Compound, Symmetry, Case, Method, Remark, Result
B1 N1, "F-43m, #216", "H at an interstitial site (H_i), neutral, 1 unpaired electron, 1e20 defects/cm³", HSE06 (partly with r²SCAN force constants) + T-matrix and Boltzmann transport, "the same calculation in r2SCAN missed its lab check; leaves out scattering by the defect's spin or reorientation; from a small supercell, whose images affect the defect strongly", LTC at 300 K with a 20 nm boundary MFP 61.0 W/m-K; LTC at 300 K with a 100 nm boundary MFP 164 W/m-K; LTC at 300 K with a 1000 nm boundary MFP 345 W/m-K
bare W(110), -, "reaction Zr(NMe2)4 → C8H23N4Zr* + H* (by C-H scission; Zr(NMe2)4 = tetrakis(dimethylamido)zirconium), 1.13 nm² cell", r²SCAN+rVV10, -, d_TS(C–H) of the bond cleaved in the reaction 1.48 Å; lower bound on the magnitude of the imaginary vibrational frequency at the transition state 1107 cm⁻¹; zero-point correction to the TS energy referenced to the separated reactants -0.10 eV